DFT results

Ag at the Σ27 (115)[1-10] symmetric tilt grain boundary in fcc Cu, 1.0 solute atoms per nm²; RPBE (remark: the same calculation in r2SCAN missed its lab check; may depend on the cell's size); most negative segregation energy among the sites, from the most stable site in bulk Cu (negative = attractive) -0.41 eV